| Formula | Symmetry | Case | Theory | Result |
|---|---|---|---|---|
| NaBeAs (11-20) | P63/mmc | 9.6 Å thick film | r2SCAN | specific surface energy 0.9 J m⁻² |
| ordered W0.5Mo0.5S1.5Se0.5 | P3m1 | Re(Mo), 1 out of 4 | PET-OMat-S+D3(BJ) (machine-learned potential) | substitution energy E_sub 1.3 eV |
| ordered Hf0.5Ti0.5N | P4/mmm | - | PBE | N(E) within ~0.2 eV of EF 0.384 states/eV per atom; average band velocity magnitude at EF 7.733 10⁵ m/s |
| In6P5As | P1 | S(P) (site 4 of 5), 1 out of 10 | PET-MAD-S 1.6+D3(BJ) (machine-learned potential) | substitution energy E_sub -0.6 eV |